Calculated properties

WC run on Sr2ZrTiO6 in Pmm2 finished: calculated direct gap E_g,dir = 2.841 eV
HSE06@PBE run on cadmium bromide (CdBr2), 2D sheet, on the lattice of CdCl2 finished: calculated direct gap E_g,dir = 4.337 eV